Calculated properties

chalcopyrite GeP2Zn [I-42d, #122], biaxial ε∥ = +1%, (110) plane
functional: DFT-PBEsol
wavenumber of the lowest-lying optical phonon at the Brillouin zone centre (negative if imaginary): 94.54 1/cm

tetragonal Cu2O2ScTe2Y [P4mm, #99]
functional: DFT-r2SCAN
εs: 28

monoclinic LaRh [P2_1/m, #11]
functional: r²SCAN+SOC
DOS near EF (about ±0.4 eV): 0.459 states/eV per atom

orthorhombic CaCuLa [Cmcm, #63]
functional: SevenNet-l3i5 (machine-learned potential)
wavenumber of the lowest-lying optical phonon at the Brillouin zone centre (negative if imaginary): 40.84 1/cm